Calculated properties

| Formula | Symmetry | Method | Result | measured |
|---|---|---|---|---|
| TlAuPuSe₃ | Cmcm | r²SCAN+rVV10 shifted to the HSE06 gap | refractive index at 589 nm (along a) 2.99; refractive index at 589 nm (along b) 3.12; refractive index at 589 nm (along c) 2.29 | - |
| RhPoBr | C2/m | r²SCAN+rVV10 shifted to the HSE06 gap | refractive index at 589 nm (nearly perpendicular to the bc plane) 4.20; refractive index at 589 nm (at 4° from c) 4.50; refractive index at 589 nm (along b) 4.92 | - |
| RbAg₂CrCl₈ | P1̄ | r²SCAN+U+rVV10 shifted to the HSE06 gap | refractive index at 589 nm (at 16° from b) 1.19; refractive index at 589 nm (at 20° from a) 1.85; refractive index at 589 nm (at 40° from c) 2.38 | - |
| C₁₂H₁₄Cl₂N₄Pd₂ | P2₁/c | r²SCAN+rVV10 shifted to the HSE06 gap | refractive index at 589 nm (at 38° from c) 2.01; refractive index at 589 nm (along b) 2.45; refractive index at 589 nm (at 43° from a) 3.70 | - |
| Cu₂Ga₂Se₃S | C2 | r²SCAN shifted to the HSE06 gap | refractive index at 589 nm (nearly perpendicular to the bc plane) 3.06; refractive index at 589 nm (at 5° from c) 3.12; refractive index at 589 nm (along b) 3.12 | - |
| Rb₃Bi₂Cl₉ | P321 | r²SCAN+rVV10 shifted to the HSE06 gap | refractive index at 589 nm (across c) 1.94; refractive index at 589 nm (along c) 1.95 | - |
| Dy₂(SO₃)₂(SO₄)·2H₂O | C2/c | r²SCAN shifted to the HSE06 gap | refractive index at 589 nm (at 24° from a) 1.64; refractive index at 589 nm (along b) 1.71; refractive index at 589 nm (at 12° from c) 1.73 | - |
| RbKTeO₃ | P321 | r²SCAN shifted to the HSE06 gap | refractive index at 589 nm (across c) 1.78; refractive index at 589 nm (along c) 1.68 | - |
| NaLiS | P4/nmm | r²SCAN shifted to the HSE06 gap | refractive index at 589 nm (across c) 1.99; refractive index at 589 nm (along c) 2.01 | - |
| Hf₂Ni₂AlBi | I4̄2d | r²SCAN shifted to the HSE06 gap + spin-orbit coupling | refractive index at 589 nm (across c) 4.44; refractive index at 589 nm (along c) 4.71 | - |
| CsK₂PdO₂ | Pnnm | r²SCAN+rVV10 shifted to the HSE06 gap | refractive index at 589 nm (along a) 1.68; refractive index at 589 nm (along b) 2.02; refractive index at 589 nm (along c) 1.71 | - |
| PaO(AsO₄) | C2/c | r²SCAN shifted to the HSE06 gap + spin-orbit coupling | refractive index at 589 nm (along b) 1.77; refractive index at 589 nm (perpendicular to the bc plane) 1.79; refractive index at 589 nm (along c) 1.88 | - |
| Ba₅O₄(OH)₂ | P3̄m1 | r²SCAN+rVV10 shifted to the HSE06 gap | refractive index at 589 nm (across c) 1.87; refractive index at 589 nm (along c) 1.86 | - |
| Rb₅Se₃ | I4/m | r²SCAN+rVV10 shifted to the HSE06 gap | refractive index at 589 nm (across c) 1.97; refractive index at 589 nm (along c) 2.09 | - |
| LiNpICl₄ | C2/m | r²SCAN+rVV10 shifted to the HSE06 gap | refractive index at 589 nm (nearly perpendicular to the ac plane) 1.93; refractive index at 589 nm (nearly perpendicular to the bc plane) 1.97; refractive index at 589 nm (at 4° from c) 2.07 | - |
| N | P42/mnm | r²SCAN+rVV10 shifted to the HSE06 gap | refractive index at 589 nm (across c) 1.41; refractive index at 589 nm (along c) 1.27 | N2 (solid): refractive index = 1.22 (at 488 nm, 60 K), refractive index = 1.22 (4 K) |
| Nb₃O₇F | Cmmm | r²SCAN shifted to the HSE06 gap | refractive index at 589 nm (along a) 2.30; refractive index at 589 nm (along b) 2.33; refractive index at 589 nm (along c) 2.42 | - |
| PaAmO4 | P4/mmm | r²SCAN shifted to the HSE06 gap | refractive index at 589 nm (across c) 2.44; refractive index at 589 nm (along c) 2.46 | - |
| C₁₄H₁₄N₂O₄ | P1̄ | r²SCAN+rVV10 shifted to the HSE06 gap | refractive index at 589 nm (at 53° from a) 1.50; refractive index at 589 nm (at 37° from b) 1.90; refractive index at 589 nm (at 41° from c) 1.97 | - |
| LuTaO₄ | P2₁/c | r²SCAN shifted to the HSE06 gap | refractive index at 589 nm (at 30° from c) 2.09; refractive index at 589 nm (along b) 2.14; refractive index at 589 nm (at 38° from a) 2.16 | - |
| CsBaSb | P4/nmm | r²SCAN+rVV10 shifted to the HSE06 gap | refractive index at 589 nm (across c) 3.28; refractive index at 589 nm (along c) 3.19 | - |
| Cs₂Pd₃Po₄ | Fmmm | r²SCAN+rVV10 shifted to the HSE06 gap | refractive index at 589 nm (along a) 3.42; refractive index at 589 nm (along b) 3.48; refractive index at 589 nm (along c) 2.55 | - |
| Cs₂Sb₄O₁₁ | C2/m | r²SCAN shifted to the HSE06 gap | refractive index at 589 nm (at 21° from c) 1.82; refractive index at 589 nm (along b) 1.83; refractive index at 589 nm (at 27° from a) 1.84 | - |
| C₂₄H₂₂Na₂O₁₂P₄ | P1̄ | r²SCAN+rVV10 shifted to the HSE06 gap | refractive index at 589 nm (at 15° from b) 1.65; refractive index at 589 nm (at 10° from a) 1.82; refractive index at 589 nm (at 20° from c) 2.14 | - |
| In₂GaBr₃ | Immm | r²SCAN+rVV10 shifted to the HSE06 gap | refractive index at 589 nm (along a) 2.78; refractive index at 589 nm (along b) 2.80; refractive index at 589 nm (along c) 2.84 | - |
| C2H6MgO6 | P21/c | r²SCAN+rVV10 shifted to the HSE06 gap | refractive index at 589 nm (along b) 1.50; refractive index at 589 nm (at 42° from c) 1.50; refractive index at 589 nm (at 34° from a) 1.57 | - |
| orthorhombic perovskite ScVO₃ | - | r²SCAN+U shifted to the HSE06 gap | refractive index at 589 nm (along a) 2.55; refractive index at 589 nm (along b) 2.11; refractive index at 589 nm (along c) 2.49 | - |
| ZnGa₂TeSe₃ | P1 | r²SCAN+rVV10 shifted to the HSE06 gap | refractive index at 589 nm (at 38° from a) 2.95; refractive index at 589 nm (at 30° from b) 2.96; refractive index at 589 nm (at 15° from c) 3.05 | - |
| C₁₄H₁₂N₂O₆ | P2₁/c | r²SCAN+rVV10 shifted to the HSE06 gap | refractive index at 589 nm (along b) 1.69; refractive index at 589 nm (at 9° from c) 1.78; refractive index at 589 nm (nearly perpendicular to the bc plane) 2.30 | - |
| Ba2AcUO6 | P21/c | r²SCAN+U shifted to the HSE06 gap | refractive index at 589 nm (nearly perpendicular to the ab plane) 1.99; refractive index at 589 nm (along b) 2.00; refractive index at 589 nm (at 4° from a) 2.01 | - |
| RbInP₂O₇ | P2₁/c | r²SCAN shifted to the HSE06 gap | refractive index at 589 nm (at 33° from c) 1.59; refractive index at 589 nm (at 49° from a) 1.60; refractive index at 589 nm (along b) 1.60 | - |
| C5H9Cl5MoNO2 | P21 | r²SCAN+rVV10 shifted to the HSE06 gap | refractive index at 589 nm (along b) 1.77; refractive index at 589 nm (at 36° from c) 1.79; refractive index at 589 nm (at 42° from a) 1.85 | - |